DFT results

BaHf2O5 (barium hafnium oxide) in C2/m, monoclinic was studied in r²SCAN, where its rms displacement of Ba along the a axis at 298 K equals 0.132 angstrom, its rms displacement of Ba along the b axis at 298 K equals 0.078 angstrom, its rms vibrational amplitude of barium in the c direction at 298 K equals 0.096 angstrom, its rms displacement of Hf along the a axis at 298 K equals 0.063 angstrom, its rms displacement of Hf along the b axis at 298 K equals 0.056 angstrom and its rms vibrational amplitude of hafnium in the c direction at 298 K equals 0.068 angstrom.
Within r²SCAN+rVV10, Mn2HfTe4 (manganese hafnium telluride) in C2/m, monoclinic is found to have an rms displacement of Te along the a axis at 298 K of 0.102 angstrom, an rms displacement of Te along the b axis at 298 K of 0.101 angstrom and an rms vibrational amplitude of tellurium in the c direction at 298 K of 0.098 angstrom.
ordered Mg0.25Cd0.75O in Cmmm, orthorhombic was studied in r²SCAN, where its rms displacement of Mg along the a axis at 298 K equals 0.085 angstrom, its rms displacement of Mg along the b axis at 298 K equals 0.079 angstrom, its rms vibrational amplitude of magnesium in the c direction at 298 K equals 0.088 angstrom, its rms displacement of Cd along the a axis at 298 K equals 0.074 angstrom, its rms displacement of Cd along the b axis at 298 K equals 0.074 angstrom and its rms vibrational amplitude of cadmium in the c direction at 298 K equals 0.074 angstrom.
Within r²SCAN, LiAg3Ru2O6 (lithium silver ruthenium oxide) in C2/m, monoclinic is found to have an rms displacement of Ru along the a axis at 298 K of 0.069 angstrom, an rms displacement of Ru along the b axis at 298 K of 0.069 angstrom, an rms vibrational amplitude of ruthenium in the c direction at 298 K of 0.064 angstrom, an rms displacement of O along the a axis at 298 K of 0.084 angstrom, an rms displacement of O along the b axis at 298 K of 0.084 angstrom and an rms vibrational amplitude of oxygen in the c direction at 298 K of 0.078 angstrom.
Yb2IrIn8 in P4/mmm was studied in r²SCAN, where its rms vibrational amplitude of ytterbium in the c direction at 298 K equals 0.091 angstrom, its √⟨u_⊥c²⟩ of Yb at 298 K equals 0.087 angstrom, its rms vibrational amplitude of iridium in the c direction at 298 K equals 0.096 angstrom, its √⟨u_⊥c²⟩ of Ir at 298 K equals 0.075 angstrom, its rms vibrational amplitude of indium in the c direction at 298 K equals 0.097 angstrom and its √⟨u_⊥c²⟩ of In at 298 K equals 0.101 angstrom.
Within r²SCAN+U, mawbyite (PbFe2As2O10H2) is found to have an rms displacement of H along the a axis at 298 K of 0.184 angstrom, an rms displacement of H along the b axis at 298 K of 0.154 angstrom, an rms vibrational amplitude of hydrogen in the c direction at 298 K of 0.114 angstrom, an rms displacement of As along the a axis at 298 K of 0.069 angstrom, an rms displacement of As along the b axis at 298 K of 0.076 angstrom and an rms vibrational amplitude of arsenic in the c direction at 298 K of 0.071 angstrom.
Within r²SCAN+rVV10, Cs2PdI2Br4 in I4/mmm is found to have an rms vibrational amplitude of bromine in the c direction at 298 K of 0.182 angstrom and a √⟨u_⊥c²⟩ of Br at 298 K of 0.144 angstrom.
SrEr2O4 (strontium erbium oxide) in Pnma, orthorhombic was studied in r²SCAN, where its rms displacement of Sr along the a axis at 298 K equals 0.078 angstrom, its rms displacement of Sr along the b axis at 298 K equals 0.075 angstrom, its rms vibrational amplitude of strontium in the c direction at 298 K equals 0.079 angstrom, its rms displacement of Er along the a axis at 298 K equals 0.066 angstrom, its rms displacement of Er along the b axis at 298 K equals 0.058 angstrom and its rms vibrational amplitude of erbium in the c direction at 298 K equals 0.063 angstrom.
Within r²SCAN, K2Sn(OH)6 (potassium stannate trihydrate) in R-3, rhombohedral is found to have an rms vibrational amplitude of potassium in the c direction at 298 K of 0.127 angstrom, a √⟨u_⊥c²⟩ of K at 298 K of 0.141 angstrom, an rms vibrational amplitude of tin in the c direction at 298 K of 0.101 angstrom, a √⟨u_⊥c²⟩ of Sn at 298 K of 0.095 angstrom, an rms vibrational amplitude of oxygen in the c direction at 298 K of 0.127 angstrom and a √⟨u_⊥c²⟩ of O at 298 K of 0.119 angstrom.
Within r²SCAN+rVV10, YBiS3 (yttrium bismuth sulfide) in P21/m, monoclinic is found to have an rms displacement of S along the a axis at 298 K of 0.104 angstrom, an rms displacement of S along the b axis at 298 K of 0.096 angstrom and an rms vibrational amplitude of sulfur in the c direction at 298 K of 0.111 angstrom.
Within r²SCAN, Cu2ZnMnS4 (copper zinc manganese sulfide) in I-42m, tetragonal is found to have an rms vibrational amplitude of copper in the c direction at 298 K of 0.124 angstrom, a √⟨u_⊥c²⟩ of Cu at 298 K of 0.118 angstrom, an rms vibrational amplitude of zinc in the c direction at 298 K of 0.119 angstrom, a √⟨u_⊥c²⟩ of Zn at 298 K of 0.118 angstrom, an rms vibrational amplitude of manganese in the c direction at 298 K of 0.108 angstrom and a √⟨u_⊥c²⟩ of Mn at 298 K of 0.107 angstrom.
YCuO3 (yttrium copper oxide) in Pnma, orthorhombic was studied in r²SCAN, where its rms displacement of Y along the a axis at 298 K equals 0.067 angstrom, its rms displacement of Y along the b axis at 298 K equals 0.064 angstrom, its rms vibrational amplitude of yttrium in the c direction at 298 K equals 0.070 angstrom, its rms displacement of Cu along the a axis at 298 K equals 0.077 angstrom, its rms displacement of Cu along the b axis at 298 K equals 0.059 angstrom and its rms vibrational amplitude of copper in the c direction at 298 K equals 0.063 angstrom.
Within r²SCAN+rVV10, PbAl(OH)2F3 in P-1 is found to have an rms displacement of Pb along the a axis at 298 K of 0.108 angstrom, an rms displacement of Pb along the b axis at 298 K of 0.113 angstrom, an rms vibrational amplitude of lead in the c direction at 298 K of 0.097 angstrom, an rms displacement of Al along the a axis at 298 K of 0.083 angstrom, an rms displacement of Al along the b axis at 298 K of 0.106 angstrom and an rms vibrational amplitude of aluminum in the c direction at 298 K of 0.086 angstrom.
Within r²SCAN+U, CrVO5 (chromium vanadium oxide) in Pnma, orthorhombic is found to have an rms displacement of O along the a axis at 298 K of 0.112 angstrom, an rms displacement of O along the b axis at 298 K of 0.118 angstrom and an rms vibrational amplitude of oxygen in the c direction at 298 K of 0.110 angstrom.
K2Co(SeO4)2·2H2O in P-1, triclinic was studied in r²SCAN+U, where its rms displacement of H along the a axis at 298 K equals 0.178 angstrom, its rms displacement of H along the b axis at 298 K equals 0.207 angstrom, its rms vibrational amplitude of hydrogen in the c direction at 298 K equals 0.178 angstrom, its rms displacement of Se along the a axis at 298 K equals 0.092 angstrom, its rms displacement of Se along the b axis at 298 K equals 0.113 angstrom and its rms vibrational amplitude of selenium in the c direction at 298 K equals 0.117 angstrom.
Within r²SCAN, alpha-Hf2O(PO4)2 in C2/m is found to have an rms displacement of Hf along the a axis at 298 K of 0.062 angstrom, an rms displacement of Hf along the b axis at 298 K of 0.061 angstrom, an rms vibrational amplitude of hafnium in the c direction at 298 K of 0.067 angstrom, an rms displacement of P along the a axis at 298 K of 0.069 angstrom, an rms displacement of P along the b axis at 298 K of 0.061 angstrom and an rms vibrational amplitude of phosphorus in the c direction at 298 K of 0.067 angstrom.
ZrCa2Si4O12 in P21/m, monoclinic was studied in r²SCAN, where its rms displacement of Si along the a axis at 298 K equals 0.074 angstrom, its rms displacement of Si along the b axis at 298 K equals 0.069 angstrom, its rms vibrational amplitude of silicon in the c direction at 298 K equals 0.065 angstrom, its rms displacement of O along the a axis at 298 K equals 0.103 angstrom, its rms displacement of O along the b axis at 298 K equals 0.103 angstrom and its rms vibrational amplitude of oxygen in the c direction at 298 K equals 0.104 angstrom.
Within r²SCAN+U, Fe3BO6 in Pnma, orthorhombic is found to have an rms displacement of O along the a axis at 298 K of 0.070 angstrom, an rms displacement of O along the b axis at 298 K of 0.071 angstrom and an rms vibrational amplitude of oxygen in the c direction at 298 K of 0.068 angstrom.
Within r²SCAN, Ag2MgGeS4 in Pmn21 is found to have an rms displacement of Ge along the a axis at 298 K of 0.103 angstrom, an rms displacement of Ge along the b axis at 298 K of 0.107 angstrom, an rms vibrational amplitude of germanium in the c direction at 298 K of 0.104 angstrom, an rms displacement of S along the a axis at 298 K of 0.127 angstrom, an rms displacement of S along the b axis at 298 K of 0.121 angstrom and an rms vibrational amplitude of sulfur in the c direction at 298 K of 0.121 angstrom.
Within r²SCAN, Li2PbO3 (lithium metaplumbate) in C2/c, monoclinic is found to have an rms displacement of O along the a axis at 298 K of 0.108 angstrom, an rms displacement of O along the b axis at 298 K of 0.099 angstrom and an rms vibrational amplitude of oxygen in the c direction at 298 K of 0.109 angstrom.
CaFe2Ti2(PO4)6 in R3 was studied in r²SCAN+U, where its rms vibrational amplitude of phosphorus in the c direction at 298 K equals 0.072 angstrom, its √⟨u_⊥c²⟩ of P at 298 K equals 0.069 angstrom, its rms vibrational amplitude of oxygen in the c direction at 298 K equals 0.104 angstrom and its √⟨u_⊥c²⟩ of O at 298 K equals 0.100 angstrom.
Within r²SCAN, moganite-type AlPO4 in P2/c is found to have an rms displacement of Al along the a axis at 298 K of 0.084 angstrom, an rms displacement of Al along the b axis at 298 K of 0.089 angstrom, an rms vibrational amplitude of aluminum in the c direction at 298 K of 0.092 angstrom, an rms displacement of P along the a axis at 298 K of 0.083 angstrom, an rms displacement of P along the b axis at 298 K of 0.087 angstrom and an rms vibrational amplitude of phosphorus in the c direction at 298 K of 0.091 angstrom.
Within r²SCAN+U, La2AlVO6 (lanthanum aluminum vanadium oxide) in P21/c, monoclinic is found to have an rms displacement of La along the a axis at 298 K of 0.067 angstrom, an rms displacement of La along the b axis at 298 K of 0.072 angstrom, an rms vibrational amplitude of lanthanum in the c direction at 298 K of 0.069 angstrom, an rms displacement of Al along the a axis at 298 K of 0.057 angstrom, an rms displacement of Al along the b axis at 298 K of 0.057 angstrom and an rms vibrational amplitude of aluminum in the c direction at 298 K of 0.058 angstrom.
Within r²SCAN+U+rVV10, CoO2 (cobalt dioxide) in C2/m, monoclinic is found to have an rms displacement of Co along the a axis at 298 K of 0.056 angstrom, an rms displacement of Co along the b axis at 298 K of 0.057 angstrom, an rms vibrational amplitude of cobalt in the c direction at 298 K of 0.077 angstrom, an rms displacement of O along the a axis at 298 K of 0.072 angstrom, an rms displacement of O along the b axis at 298 K of 0.072 angstrom and an rms vibrational amplitude of oxygen in the c direction at 298 K of 0.082 angstrom.